Simulation summary

formula  symmetry  case  functional  remark  result
unpassivated silicon (100) in the p(2×2) tilted-dimer structure  -  C atom (bonded to H and 2 C, and to Si of the surface) of intact adsorbed RuCp2, coverage 0.85 per nm²  PBEsol ΔSCF on r2SCAN+rVV10 geometries  not checked against measurements; partly dissociated, with a bond stretched by over 18%  core-level C 1s binding-energy shift (relative to C bonded to H, 2 C and Ru in gaseous RuCp2) -0.94 eV
SiO$_2$ (amorphous, dried, strained and exposed Si, free OH: 1.4/nm²)  -  C atom (in C8H11O2Si; bonded to 3 H and O; one of 2 alike) of reacted SiPh(OMe)3 (split into C8H11O2Si (on O) and CH3O (on Si)), coverage 0.69 per nm²  PBEsol ΔSCF on r2SCAN+rVV10 geometries  not checked against measurements; one small patch, and a learned potential made the glass; the surface is metastable, as it has a lower form; other products may be lower  core-level C 1s binding-energy shift (relative to C bonded to 3 H and O in gaseous SiPh(OMe)3) -0.87 eV
Ru(0001), with a quarter layer of O in hcp hollows (2×2)  -  C atom (bonded to 3 H, and to 3 Ru of the surface) of intact adsorbed CH3, coverage 0.99 per nm²  r2SCAN ΔSCF on r2SCAN+rVV10 geometries  not checked against measurements  core-level C 1s binding-energy shift (relative to C bonded to 4 H in gaseous CH4, after adding the adsorbate-free surface's work function) -1.78 eV; initial-state part of the C 1s shift (relative to C bonded to 4 H in gaseous CH4, after adding the adsorbate-free surface's work function) 2.42 eV; final-state (screening) part of the C 1s shift (relative to C bonded to 4 H in gaseous CH4, after adding the adsorbate-free surface's work function) -4.20 eV
bare NiAl(110)  -  C atom (in CO; bonded to O, and to Ni of the surface) of reacted Mo(CO)6 (split into C5MoO5 (on Al and Ni) and CO (on Ni)), coverage 1.08 per nm²  PBEsol ΔSCF on r2SCAN+rVV10 geometries  not checked against measurements; other products may be lower  core-level C 1s binding-energy shift (relative to C bonded to O and Mo in gaseous hexacarbonylmolybdenum, after adding the adsorbate-free surface's work function) -2.40 eV
bare TiN(100) surface  -  C atom (bonded to H, C and N; 3.0 Å above the adsorbate-free surface's top heavy atom) of intact adsorbed imidazole, coverage 0.86 per nm²  r2SCAN ΔSCF on r2SCAN+rVV10 geometries  not checked against measurements; the hole is probably overscreened in this small cell  core-level C 1s binding-energy shift (relative to C bonded to H, C and N in gaseous imidazole, 1.37 and 1.37 Å from its heavy neighbours, after adding the adsorbate-free surface's work function) -1.73 eV; final-state (screening) part of the C 1s shift (relative to C bonded to H, C and N in gaseous imidazole, 1.37 and 1.37 Å from its heavy neighbours, after adding the adsorbate-free surface's work function) -2.92 eV
bare Cu(100) surface  -  C atom (bonded to 2 H, O and C) of intact adsorbed EtOH, coverage 0.99 per nm²  RPBE ΔSCF on r2SCAN+rVV10 geometries  not checked against measurements  core-level C 1s binding-energy shift (relative to C bonded to 2 H, O and C in gaseous EtOH, after adding the adsorbate-free surface's work function) -1.31 eV
bare Al(111) surface  -  C atom (bonded to 3 H and C; one of 2 alike) of intact adsorbed ZnEt2, coverage 0.91 per nm²  r2SCAN ΔSCF on r2SCAN+rVV10 geometries  not checked against measurements; at best metastable, as a reacted form is lower  core-level C 1s binding-energy shift (relative to C bonded to 3 H and C in gaseous ZnEt2, after adding the adsorbate-free surface's work function) -1.80 eV; initial-state part of the C 1s shift (relative to C bonded to 3 H and C in gaseous ZnEt2, after adding the adsorbate-free surface's work function) 0.18 eV; final-state (screening) part of the C 1s shift (relative to C bonded to 3 H and C in gaseous ZnEt2, after adding the adsorbate-free surface's work function) -1.98 eV
bare Mo(110) surface  -  C atom (bonded to H, 2 C and Ru, and to Mo of the surface; C-C 1.52 to 1.53 Å, C-Ru 2.12 Å, C-surface Mo 2.29 Å; one of 2 alike) of intact adsorbed (benzene)(1,3-cyclohexadiene)ruthenium, coverage 0.89 per nm²  RPBE ΔSCF on r2SCAN+rVV10 geometries  not checked against measurements; partly dissociated, with a bond stretched by over 18%  core-level C 1s binding-energy shift (relative to C bonded to H, 2 C and Ru in gaseous Ru(C6H6)(chd), 1.43, 1.52 and 2.16 Å from its heavy neighbours, after adding the adsorbate-free surface's work function) -0.39 eV
adsorbate-free (111) surface of CoSi$_2$ with Si/Co/Si as its top three atomic layers  -  C atom (in C2CoNO3; bonded to O and Co; one of 2 alike) of reacted Co(CO)3(NO) (split into C2CoNO3 (on Co and Si) and CO (on Co)), coverage 0.91 per nm²  RPBE ΔSCF on r2SCAN+rVV10 geometries  not checked against measurements; other products may be lower  core-level C 1s binding-energy shift (relative to C bonded to O and Co in gaseous Co(CO)3(NO), after adding the adsorbate-free surface's work function) -2.27 eV
monoclinic ZrO$_2$($\bar{1}$11) hydroxylated to 4.5 bridged OH groups/nm²  -  C atom (bonded to 2 H, O and C) of intact adsorbed EtOH, coverage 0.75 per nm²  r2SCAN ΔSCF on r2SCAN+rVV10 geometries  not checked against measurements; a bond of the surface opens  core-level C 1s binding-energy shift (relative to C bonded to 2 H, O and C in gaseous EtOH) -1.10 eV; initial-state part of the C 1s shift (relative to C bonded to 2 H, O and C in gaseous EtOH) 0.43 eV; final-state (screening) part of the C 1s shift (relative to C bonded to 2 H, O and C in gaseous EtOH) -1.53 eV
amorphous Al2O3 with 7.2 OH per nm²  -  C atom (bonded to 3 H and C) of intact adsorbed EtCOOH, coverage 0.90 per nm²  HSE06 ΔSCF on r2SCAN+rVV10 geometries  not checked against measurements; one small patch, and a learned potential made the glass; the surface is metastable, as it has a lower form  core-level C 1s binding-energy shift (relative to C bonded to 3 H and C in gaseous EtCOOH) -0.36 eV
monoclinic HfO$_2$(001) hydroxylated to 7.6 bridged OH groups/nm²  -  C atom (in C6H17HfN2O; bonded to 3 H and N; one of 2 alike) of the adsorbed product of the step O-Hf(NEtMe)3* + H2O → O-Hf(NEtMe)2(OH)* + HNEtMe (earlier: Hf(NEtMe)4 binds at O-H and loses NEtMe as HNEtMe), coverage 0.95 per nm²  PBEsol ΔSCF on r2SCAN+rVV10 geometries  not checked against measurements; the product may have lower forms  core-level C 1s binding-energy shift (relative to C bonded to 3 H and N in gaseous Hf(NEtMe)4) -0.48 eV
β-Si3N4(0001) with 6.0 NH2 and 6.0 NH per nm²  -  C atom (in CH2O; bonded to 2 H and O, and to N of the surface) of reacted HCHO (turned into CH4NO (with NH2 from the slab, on Si)), coverage 0.67 per nm²  HSE06 ΔSCF on r2SCAN+rVV10 geometries  not checked against measurements; other products may be lower  core-level C 1s binding-energy shift (relative to C bonded to 2 H and O in gaseous HCHO) -3.23 eV
bare Ir(111) surface  -  C atom (bonded to 3 H and C) of intact adsorbed acetic acid, coverage 0.98 per nm²  RPBE ΔSCF on r2SCAN+rVV10 geometries  not checked against measurements; the hole is probably overscreened in this small cell; a charge-transfer final state, so the main line may lie higher  core-level C 1s binding-energy shift (relative to C bonded to 3 H and C in gaseous AcOH, after adding the adsorbate-free surface's work function) -0.38 eV
dimerized (100) surface of Si$_{0.5}$Ge$_{0.5}$ with (2×1) periodicity and one hydrogen atom adsorbed on each dimer atom  -  C atom (bonded to 2 N, and to Si of the surface) of intact adsorbed 1,3-dimethylimidazol-2-ylidene, coverage 0.82 per nm²  PBEsol ΔSCF on r2SCAN+rVV10 geometries  not checked against measurements; one random arrangement of the alloy; at best metastable, as a reacted form is lower; a bond of the surface opens; less sure, as electrons probably drifted into a level that the hole pulls down  core-level C 1s binding-energy shift (relative to C bonded to 2 N in gaseous IMe) 1.54 eV
bare GaAs(110) surface  -  C atom (bonded to 3 H and C) of intact adsorbed EtOH, coverage 0.74 per nm²  HSE06 ΔSCF on r2SCAN+rVV10 geometries  not checked against measurements  core-level C 1s binding-energy shift (relative to C bonded to 3 H and C in gaseous EtOH) -0.32 eV
Ge(100)-(2×1), with one H on each dimer atom  -  C atom (in C3H9Si; bonded to 3 H and Si; one of 3 alike) of the adsorbed product of the step Ge-H* + SiMe3(NMe2) → Ge-SiMe3* + HNMe2, coverage 0.78 per nm²  r2SCAN ΔSCF on r2SCAN+rVV10 geometries  not checked against measurements; the product may have lower forms  core-level C 1s binding-energy shift (relative to C bonded to 3 H and Si in gaseous SiMe3(NMe2)) -0.88 eV; initial-state part of the C 1s shift (relative to C bonded to 3 H and Si in gaseous SiMe3(NMe2)) 0.64 eV; final-state (screening) part of the C 1s shift (relative to C bonded to 3 H and Si in gaseous SiMe3(NMe2)) -1.52 eV
SiO$_2$ on the polar planes of SiC (4H polytype)  -  C atom (bonded to 1 C at 1.37 Å and 2 Si at 1.79 to 1.80 Å; bonded to the added C; 3.3 Å into the 4H-SiC from the interface at the Si face (0001) of 4H-SiC) at interstitial C (charge 0; spin moment 2 μB; 4.2 Å into the 4H-SiC from the interface at the Si face (0001) of 4H-SiC) in a stack  r2SCAN ΔSCF on HSE06 geometries  atoms' shifts narrowly missed their lab check; one small model of the interface; the mean of any spin-split line  core-level C 1s binding-energy shift (relative to the mean line inside the 4H-SiC without the defect) -0.28 eV
4H-SiC  P6$_3$mc, no. 186  O–O complex (O$_\text{i}$–O$_\text{i}$), 4H polytype, charge 0, on the C site with 4 Si at 1.88 to 1.90 Å, atom: C with 2 O at 1.40 to 1.42 Å and 2 Si at 1.85 Å, 1.4 Å from the defect  HSE06 ΔSCF on r2SCAN geometries  such values missed their lab check  core-level C 1s binding-energy shift (relative to the same site in the perfect crystal) 3.23 eV; core-level C 1s binding-energy shift (relative to the mean over C's sites in the perfect crystal) 3.20 eV
bare RuAl(110) surface  -  C atom (bonded to 2 H, C and Zn, and to Ru of the surface; one of 2 alike) of intact adsorbed ZnEt2, coverage 1.00 per nm²  RPBE ΔSCF on r2SCAN+rVV10 geometries  not checked against measurements; at best metastable, as a reacted form is lower  core-level C 1s binding-energy shift (relative to C bonded to 2 H, C and Zn in gaseous ZnEt2, after adding the adsorbate-free surface's work function) -1.14 eV
clean (010) face of orthorhombic NiSi (Pnma, shortest axis b)  -  C atom (bonded to H and 2 C; one of 2 alike) of intact adsorbed MgCp2, coverage 0.89 per nm²  r2SCAN ΔSCF on r2SCAN+rVV10 geometries  not checked against measurements; the thin slab distorts; the surface is metastable, as it has a lower form; partly dissociated, with a bond stretched by over 18%; at best metastable, as a reacted form is lower  core-level C 1s binding-energy shift (relative to C bonded to H, 2 C and Mg in gaseous MgCp2, after adding the adsorbate-free surface's work function) -0.85 eV; initial-state part of the C 1s shift (relative to C bonded to H, 2 C and Mg in gaseous MgCp2, after adding the adsorbate-free surface's work function) 1.57 eV; final-state (screening) part of the C 1s shift (relative to C bonded to H, 2 C and Mg in gaseous MgCp2, after adding the adsorbate-free surface's work function) -2.42 eV